Computed values

Crystal; System; Method; Remark; Result
amorphous In-Ga-Zn oxide (In:Ga:Zn = 1:4:1); "15 non-hydroxyl O atoms (those within 4 Å of the defect) at interstitial H (charge +1; as a hydroxyl; nearest metals Ga at 2.3 Å, Zn at 2.3 Å, Ga at 2.4 Å, Ga at 2.5 Å and In at 2.8 Å)"; r²SCAN; "not checked against measurements; a learned potential made the glass; without the cell's charged background, about 0.2 eV higher per unit of positive charge"; average initial-state O 1s BE shift vs. the same atoms in the defect-free cell 0.21 eV
wurtzite-type GaN with zinc substituted on 8.33% and titanium on 8.33% of the cation sites; (0001) thin film, in-plane biaxial strain -2%, one Ga40Zn4Ti4N48 quasirandom supercell, homogeneous ferroelectric switching along the path through the planar h-BN-like configuration; r2SCAN+rVV10; -; "mean anion displacement relative to the cations 1.336 Å; average dynamical charge per anion along the switching path -2.92 e"